{"compound": "rutile-phase TiO2", "system": "(101) film at 0% biaxial strain, space group P42/mnm, the ideal rutile cell's axes", "method": "DFT (LDA)", "remark": "not checked against measurements", "lattice constant a [Å]": 4.552, "lattice constant b [Å]": 4.552, "lattice constant c [Å]": 2.919, "volume per formula unit [Å³]": 30.24}
{"compound": "HfZrO4", "space_group": "Pc", "system": "C_O-H_i associate, polar orthorhombic phase, Hf and Zr in alternate (001) planes, charge 0, spin 1/2, on the O site with 2 Hf and 1 Zr at a mean 2.11 Å, about C1 symmetry, nucleus: Zr with 6 O at 2.05 to 2.29 Å and 1 C at 2.30 Å, 2.3 Å from the atom with the most spin", "method": "DFT-HSE06", "remark": "this charge is never the stable one; the isotropic part lacks core polarization", "axial ⁹¹Zr hyperfine coupling b (A∥ = a + 2b) [MHz]": -9.61}
{"compound": "HF2⁻ attack on a Si(NH2)3-N(CH3)2 cluster representing SiCN with Si–N bond rupture in aqueous medium", "system": "3 additional explicit H₂O, etchant at 1 mol L⁻¹, associative reaction path", "method": "ωB97M-V/C-PCM//B3LYP-D4", "remark": "this method missed its lab check; ωB97M-V's Si-N barriers are far below those from measured etch rates", "Gibbs energy barrier at 25 °C (largest rise from the reactants or any minimum reached first) [kJ/mol]": 41.6, "log10 of the Eyring rate per bond in s⁻¹ (25 °C, 1 mol/L of etchant)": 5.5}
{"compound": "the aqueous cleavage of the Si-N bond of SiF3-NHSiH3 (a cluster model of silicon nitride) by water (helped by H2PO4⁻)", "system": "3 further explicit waters, etchant at 1 mol/L, associative path", "method": "LC-ωPBE-D3(BJ)/SMD//B3LYP-D4", "remark": "this method missed its lab check; the change with temperature is unreliable; ωB97M-V's Si-N barriers are far below those from measured etch rates", "log10 of the Eyring rate per bond in s⁻¹ (80 °C, 1 mol/L of etchant)": 5.4, "log10 of the Eyring rate per bond in s⁻¹ (160 °C, 1 mol/L of etchant)": 6.9}